Q: What does HSE06 give for Al4Pb [I4/m]?
A: The lowest zone-center optical phonon frequency (negative if imaginary) is 90.26 cm-1.

As measured, NaNO2 (Imm2) has a formation enthalpy of -359 kJ/mol (rhombic, 298 K).
Task: estimate the RPA@r2SCAN result for NaNO2 [Imm2].
Answer: formation energy per atom -0.94 eV atom⁻¹

Q: What does rVV10 give for AuGaSeS [C2]?
A: The formation energy referenced to the I-42m phases of AuGaSe2 and AuGaS2 is -3.007 meV per atom.

Task: estimate the PBEsol result for Ga4Al4P3As5 [Cm].
Answer: formation energy per atom -0.42 eV atom⁻¹